## 4H-SiC [P63mc], Na on C's site, 4H polytype, hexagonal (h) C site, charge +2, 1 unpaired electron, Na relaxed off the site, like an interstitial beside a vacancy, no free-carrier scattering, averaged over directions
PBEsol (partly with r2SCAN force constants) + T-matrix and Boltzmann transport results
remark: the same calculation in r2SCAN missed its lab check on dopants that give free carriers; the defect's scattering is probably a little low; leaves out scattering by the defect's spin or reorientation; may not be converged in the phonon mesh; from a small supercell, whose images affect the defect strongly; rough, as a distortion around the defect is nearly unstable; sensitive to a small gap between the defect's levels
threshold defect concentration (lowering the lattice thermal conductivity at 300 K by 10%): 2e+18 cm⁻³
threshold defect concentration (lowering the lattice thermal conductivity at 300 K by 50%): 3.2e+19 cm⁻³

## amorphous indium gallium oxide with an atomic In:Ga ratio of 3:1, O atom (bonded to 3 In and 1 Ga; 2.78 Å from the defect) at an O vacancy holding one H (charge +1; as H on metal; the missing O was bonded to 3 In; nearest metals In at 2.2 Å, In at 2.5 Å, In at 2.6 Å, In at 2.8 Å and Ga at 3.0 Å)
r²SCAN results
remark: such values missed their lab check; a learned potential made the glass
quadrupole coupling C_Q of ¹⁷O: 2.62 MHz
field-gradient asymmetry η: 0.66